Computed values

[DD-PBE0 on HSE06 geometries] HfZrO₄ (HZO) [Pc, monoclinic], Hf-site Cr, polar orthorhombic phase, Hf and Zr in alternate (001) planes, charge -1, spin 3/2, about C1 symmetry, nucleus: O with 1 Cr at 2.05 Å, 1 Zr at 2.12 Å and 1 Hf at 2.13 Å, 2.05 Å from the atom with the most spin (remark: the sign means little, as η is near 1): ¹⁷O quadrupole coupling constant = -2.45 MHz
[DD-PBE0 on HSE06 geometries] zircon-type ZrSiO₄, Si-site P next to Zr-site Y, charge +1, spin 1/2, about Cs symmetry, nucleus: O with 1 Si at 1.60 Å and 2 Zr at 2.15 to 2.30 Å, 2.67 Å from the atom with the most spin, mean of 2 alike (remark: the sign means little, as η is near 1): ¹⁷O quadrupole coupling constant = -2.40 MHz
[r2SCAN on HSE06 geometries] beta-gallium oxide [C2/m, monoclinic], Ga-site Hf next to a vacancy on the Ga sublattice, charge -1, spin 1/2, on the Ga site with 4 O at a mean 1.84 Å and the Ga site with 4 O at a mean 1.84 Å, about Cs symmetry, nucleus: O with 3 Ga at 1.86 to 2.04 Å, 2.73 Å from the atom with the most spin, mean of 2 alike (remark: this charge is never the stable one): ¹⁷O quadrupole coupling constant = -2.34 MHz, spin density integrated over the atom's Voronoi cell = 0.035 electrons
[r2SCAN on HSE06 geometries] bixbyite indium oxide [Ia3̄, cubic], In-site Tc, charge +3, spin 1/2, on the In site with 6 O at a mean 2.19 Å, about C2 symmetry, nucleus: O with 1 Tc at 1.78 Å and 1 In at 2.40 Å, 1.78 Å from the atom with the most spin, mean of 2 alike (remark: the sign means little, as η is near 1): ¹⁷O quadrupole coupling constant = -3.23 MHz
[r2SCAN on HSE06 geometries] monoclinic HfO2 [P21/c], C on O's site next to Ca on Hf's site, charge 0, spin 1, on the O site with 3 Hf at a mean 2.08 Å, about C1 symmetry, nucleus: O with 1 C at 1.33 Å, 2 Hf at 2.11 to 2.80 Å and 1 Ca at 2.25 Å, 1.33 Å from the atom with the most spin: ¹⁷O quadrupole coupling constant = -6.24 MHz, spin density integrated over the atom's Voronoi cell = 0.267 electrons
[r2SCAN on HSE06 geometries] baddeleyite (zirconia), O-site N next to Zr-site Ta, charge +1, spin 1/2, on the O site with 3 Zr at a mean 2.09 Å, about C1 symmetry, nucleus: O with 3 Zr at 2.06 to 2.15 Å, 2.82 Å from the atom with the most spin (remark: this charge is never the stable one): ¹⁷O quadrupole coupling constant = 0.63 MHz, spin density integrated over the atom's Voronoi cell = 0.026 electrons
[PBEsol on HSE06 geometries] anatase titanium dioxide, Ti-site Co, charge 0, spin 1/2, about C2v symmetry, nucleus: O with 1 Co at 1.92 Å and 2 Ti at 1.92 Å, 1.92 Å from the atom with the most spin (remark: a lower, rearranged state exists; the sign means little, as η is near 1): ¹⁷O quadrupole coupling constant = -3.79 MHz
[PBEsol on HSE06 geometries] hafnon (hafnium silicate), O-site N next to Si-site P, charge -1, spin 1/2, about C1 symmetry, nucleus: O with 1 Si at 1.61 Å and 2 Hf at 2.18 to 2.19 Å, 2.19 Å from the atom with the most spin, the lower in isotropic coupling's size of 2 such (remark: this charge is never the stable one; not a gapped ground state in this method; the sign means little, as η is near 1): ¹⁷O quadrupole coupling constant = -2.50 MHz